First-principles data

With MACE-MPA-0 (machine-learned potential), we obtain for ZrNbGe2Sb2 [P4mm] (-1% biaxial strain in the (001) plane) an energy relative to the unstrained cell of 3.638 meV/atom and a mean in-plane stress, positive in tension of -2.954 GPa. With revTPSS, we obtain for Ag3AuTeSe [R3] ((0001) biaxial strain, ε = +1.6%) an energy relative to the unstrained cell of 3.136 meV/atom and a mean in-plane stress, positive in tension of 1.381 GPa. Calculations on NaY2AgSe4 [P2/m] (-3% strain along [010], no Poisson relaxation) with SevenNet-l3i5 (machine-learned potential) yield an energy relative to the unstrained cell of 6.631 meV/atom and a uniaxial stress, positive in tension of -2.882 GPa. With bond-order (force field), we obtain for ZnTe (zinc telluride) [F-43m] (+4.5% shear, axes [001] and [110]) an energy relative to the unstrained cell of 4.528 meV/atom and a shear stress of 1.164 GPa. With DFT-r2SCAN, we obtain for CaMg5As4 [P-3m1] (-4.5% (10-10) biaxial strain, out-of-plane dimension fixed) an energy relative to the unstrained cell of 40.97 meV/atom and a mean in-plane stress, positive in tension of -7.256 GPa. Calculations on Ga2AlP3 [P3m1] (+2% (0001) biaxial strain, out-of-plane dimension fixed) with GFN1-xTB (tight binding) yield an energy relative to the unstrained cell of 8.959 meV/atom and a mean in-plane stress, positive in tension of 3.091 GPa. Calculations on zinc-blende gallium arsenide [F-43m] (ε_[111] = +1.2%, uniaxial) with DFT-r2SCAN yield an energy relative to the unstrained cell of 1.369 meV/atom and a uniaxial stress, positive in tension of 1.700 GPa. With SevenNet-l3i5 (machine-learned potential), we obtain for Ca2N2S [C2/c] (ε_[010] = -0.8%, uniaxial) an energy relative to the unstrained cell of 0.128 meV/atom and a uniaxial stress, positive in tension of -0.290 GPa.